Calculated properties

[SCAN] GaAl5N6 (space group Cm), neutral N monovacancy (VN) (site 4 of 6), 24-site supercell, all Δμ = 0 relative to the elemental phases (remark: doubtful: it includes the strain energy of another functional's geometry): formation energy = 5.10 eV
[rev-vdW-DF2] Zr2GaBiTe2 (space group P-4m2), neutral Ga monovacancy (VGa), 24-atom simulation cell (remark: doubtful): D(E) averaged from about 0.4 eV below to about 0.4 eV above EF = 0.367 states/eV per atom